DFT results

HfO2 with the monoclinic P21/c structure and 9.38% cationic substitution by Si, cell and ions relaxed to zero stress, single Hf29Si3O64 SQS cell by HSE (remark: not checked against measurements; the monoclinic phase is strongly distorted) -> calculated Eg (counting any defect levels) 6.0 eV
polar orthorhombic (Pca21) HfO2 with Sc on 3.12% of the cation sites and F on 1.56% of the anion sites, stress-free, one quasi-random Hf31ScO63F cell by HSE (remark: not checked against measurements) -> calculated Eg (counting any defect levels) 6.1 eV
boron-doped wurtzite Al0.67Sc0.33N (16.7% of cation sites), (0001) film, εxx = εyy = +1%, single SQS cell (Al24Sc16B8N48), lowest unconstrained switching pathway found, 48 f.u. switched by HSE06 on r2SCAN+rVV10 geometries -> calculated Eg (at the transition state) 2.9 eV
wurtzite AlN with Gd on 16.7% of the cation sites, (0001) film at -2% biaxial strain, one quasi-random Al40Gd8N48 cell by r²SCAN (remark: the same calculation in HSE06 missed its lab check; 4f levels left out) -> calculated Eg (counting any defect levels) 3.8 eV
anatase TiO2 with 1 Al for Ti and 1 Sb for Ti in 16 formula units, lowest arrangement found, stress-free, space group Pmm2 by HSE06 on r2SCAN+rVV10 geometries (remark: not checked against measurements) -> calculated Eg 3.8 eV
Janus MoSSe (S-Mo-Se from bottom to top) on monolayer MoSe2 with AbA CaC stacking, stacking listed bottom to top, anions in uppercase, layers strained to a common in-plane lattice constant by DFT-LDA (remark: not checked against measurements) -> calculated Eg 0.8 eV
5-layer stack of BN in Ab Bc Ab Ba Cb stacking, stacking sequence read from the bottom up, capital letters denote anions by HSE06 on r2SCAN+rVV10 geometries (remark: not checked against measurements) -> calculated Eg 5.5 eV
monoclinic HfO2, space group P21/c, doped with gadolinium (6.25% of cation sites) and containing 1.56% compensating oxygen vacancies, polar-phase (001) in-plane lattice, ε∥ = -3%, this phase in its lowest-energy epitaxial orientation, single quasirandom Hf30Gd2O63 supercell by HSE06 on r2SCAN+rVV10 geometries (remark: not checked against measurements; 4f levels left out) -> calculated Eg (counting any defect levels) 5.3 eV